Computed values

crystal & space group & case & method & remark & result \\
\hline
YIr$_{2}$Sn & #139 & - & DFT-PBEsol & - & energy of formation -0.5 eV per atom \\
Ti2CuAg3 & P-6m2 & -0.75% biaxial strain in the (11-20) plane & DFT-PBEsol & without LO-TO splitting & top optical phonon 239 cm⁻¹ \\
BaMgCu$_{2}$P$_{2}$ & #164 & biaxially strained by -0.5% in the (11$\bar{2}$0) plane & DFT-PBEsol & - & volume 18 Å³ per atom \\
Ba2Ga2TaNbO10 & P-1 & - & DFT-HSE06 & - & calculated band gap 4.7 eV \\
P$_{2}$OS$_{2}$ & #36 & - & r²SCAN+D3(BJ) & - & density 2.358 g/cm³; mean distance to the nearest neighbour 1.908 Å; lattice constant a 3.204 Å; lattice constant b 15.81 Å; lattice constant c 7.901 Å; mean distance from the P site to its first shell of neighbours 2.290 Å \\
Ga6Se5S & P3m1 & +0.8% uniaxial strain along [1-100] & r²SCAN+D3(BJ) & - & lattice constant a 3.748 Å; lattice constant c 23.91 Å; density 4.850 g/cm³; mean distance to the nearest neighbour 2.429 Å; shortest distance from Ga to its first shell of neighbours 2.373 Å; longest distance from Ga to its first shell of neighbours 2.455 Å \\
In4Bi2SbSe & I-42m & - & DFT-r2SCAN & - & energy of formation -0.2 eV per atom \\
KRbAg2O4 & Amm2 & at 2.5 GPa & DFT-PBEsol & - & static permittivity 7 \\